a-SiO2 slab with 4.1 surface OH per nm², MoO2Cl2 adsorbed on a full inhibitor layer of butylphosphonic acid (bound by BuPO3H2 + OH* → PC4H10O3* + H2O; 3.4 per nm²), in-plane cell area 1.45 nm², pressure of the gas 10 Pa | transition-state theory on HSE06-D3(BJ)//r2SCAN+rVV10 (remark: not checked against measurements; one patch of a glass that a learned potential made; the slab has a lower form; with estimated vibrations) | log10 of the equilibrium fractional coverage by the intact molecule, ignoring reactions (400 °C) -7.4
clean W(110) surface, HfCl4 adsorbed on a full inhibitor layer of acetylacetone (enol) (bound by Hacac → C5H7O2* + ½ H2; 2.7 per nm²), in-plane cell area 1.48 nm², pressure of the gas 10 Pa | transition-state theory on rev-vdW-DF2//r2SCAN+rVV10 (remark: not checked against measurements; with estimated vibrations) | log10 of the equilibrium fractional coverage by the intact molecule, ignoring reactions (250 °C) -10.4
bare Ru(0001), (1,3-cyclohexadiene)(p-cymene)ruthenium adsorbed on a full inhibitor layer of (dimethylamino)trimethylsilane (bound by SiMe3(NMe2) → SiC5H14N* + ½ H2; 1.9 per nm²), 1.57 nm² cell, gas at 10 Pa | transition-state theory on rev-vdW-DF2//r2SCAN+rVV10 (remark: not checked against measurements; with estimated vibrations) | log10 of the equilibrium fractional coverage by the intact molecule, ignoring reactions (250 °C) -11.0
amorphous Si3N4 with 4.3 NH2 and 4.3 NH per nm², (cyclopentadienyl)tris(dimethylamido)hafnium adsorbed on a full inhibitor layer of acetylacetone (enol) (bound by Hacac + NH2* → C5H7O2* + NH3; 3.4 per nm²), 1.16 nm² cell, gas at 10 Pa | transition-state theory on r2SCAN+rVV10 (remark: not checked against measurements; one patch of a glass that a learned potential made; the slab has a lower form; with estimated vibrations) | log10 of the equilibrium fractional coverage by the intact molecule, ignoring reactions (250 °C) -10.7